Calculated properties

Q: What does HISS give for the (010) surface of BaVSn2F8 (space group P-1) (16.5 Å film)?
A: The calculated bandgap energy is 2.9 eV.

Task: estimate the vdW-DF3-opt1 result for tetragonal BeNaP (space group P4/nmm).
Answer: calculated lowest direct band-gap energy E_dir 1.645 eV

Task: estimate the r²SCAN result for monoclinic At2Sn (space group C2/m).
Answer: directional harmonic mean hole mass ⟨1/m_h*⟩⁻¹ 0.475 m₀

Task: estimate the HSE result for a (001)-oriented monoclinic S2Sc5 surface (space group C2/c) (thickness t = 12.4 Å).
Answer: WF 3.4 eV